Computed values

According to r2SCAN meta-GGA, Ba:HfO2 in the antipolar Pbca phase, 3.12 cation% Ba, with compensating V_O on 1.56% of O sites (on a (111) polar-phase template at +3% epitaxial strain, in its own energetically favored orientation, one Hf31BaO63 quasirandom configuration) (remark: not checked against measurements) has a theoretical band gap (counting any defect levels) of 4.6 eV.
According to PBE0-D3(BJ)/SMD//B3LYP-D4 with 12 explicit outer waters, the complexation reaction [Hf(OH)4(H2O)2] + H4SiO4 ⇌ [Hf(H3SiO4)(OH)3(H2O)2] + H2O in aqueous medium (ligand, in any protonation state: silicate) (remark: not checked against measurements, and ωB97M-V/SMD's mean absolute error on binding constants is 1.8 log units) has a log10 of the equilibrium constant at 25 °C of 4.0.
According to RPBE ΔSCF on r²SCAN+rVV10 geometries, an O atom (bonded to C, and to Al and Ru of the surface) of intact adsorbed HCOOH on RuAl(110) (clean surface) (adsorbed at a surface density of 1.00 × 10¹⁴ per cm²) (remark: its lab check passed, but had no case like this; at best metastable, as a reacted form is lower) has a core-level O 1s binding energy (from the Fermi level, calibrated to one measured line) of 531.39 eV.
At the HSE06 on r²SCAN+rVV10 geometries level, wurtzite-type AlN with zinc substituted on 16.7% and silicon on 16.7% of the cation sites ((0001) thin film under +3% biaxial strain, one quasirandom Al32Zn8Si8N48 supercell) (remark: this method missed its lab check) shows a theoretical band gap (counting any defect levels) of 3.8 eV.
At the PBE0-D3(BJ)/SMD//B3LYP-D4 with no outer waters level, the aqueous equilibrium [Co(H2PO4)(H2O)5]⁺ + H2PO4⁻ ⇌ [Co(H2PO4)2(H2O)4] + H2O (ligand, in any protonation state: phosphate) (remark: the same calculation in ωB97M-V/SMD missed its lab check; the method's mean absolute error on like measurements is 8.8 log units) shows a log10 of the binding constant at 25 °C of 7.7.
At the RPBE level, the bcc Mo Σ9 (221)[1-10] symmetrical tilt grain boundary containing N (1.12 solute atoms/nm²) (remark: the same calculation in r2SCAN missed its lab check) shows a segregation energy from its most stable site in bulk Mo (negative if bound) (most stable site) of -2.21 eV.
At the HSE06 hybrid DFT level, Sn substituting for Se in free-standing monolayer 2H-MoSe2 (remark: not checked against measurements) shows a formation energy when neutral (from α-Sn and solid Se) of 2.78 eV.
According to scalar-relativistic MP2, an isolated pair of neutral B and Mn atoms (lowest electronic state found, head-on collision, by centre-of-mass energy) (remark: not checked against measurements; far from CCSD(T), as second order isn't enough) has a distance of closest approach (at 1 eV) of 1.332 Å.
At the r²SCAN+rVV10//rev-vdW-DF2 level, the reaction Ti(N(CH3)2)3(NH3)(Cp)* → Ti(N(CH3)2)3(Cp)* + NH3* on N/Ti-terminated TiN(100) (remark: this method puts whole depositions too far uphill) shows a reaction energy (each species adsorbed separately) of 0.31 eV.
According to r²SCAN+rVV10, the 180° domain wall on (100) in polar orthorhombic (Pca21) HfO2 (with the tetragonal pattern reversed and the polar layers in register) (remark: not checked against measurements) has a theoretical band gap (of a single domain, on the supercell's k-mesh) of 5.0 eV, a theoretical band gap (with the walls, on the supercell's k-mesh) of 4.7 eV, a valence band edge relative to a single domain's of 0.21 eV and a conduction band edge relative to a single domain's of -0.05 eV.
According to RPBE//r²SCAN+rVV10, the reaction Li* + F* + PMe3(g) → Li vacancy + LiF(PMe3)(g) at a top Li atom (originally bonded to 5 F) on (100) LiF (lateral cell area of 1.18 nm²) (remark: not checked against measurements) has an overall reaction energy per atom removed of 2.57 eV.
According to PBE0-D3(BJ)//ωB97X-D3(BJ), the reaction TiCl(NH2)3(g) + e⁻ → Ti(NH2)3⁻(g) + Cl(g) (remark: not checked against measurements; a ground state's spin is unsure) has a thermochemical threshold energy at 0 K of 4.68 eV.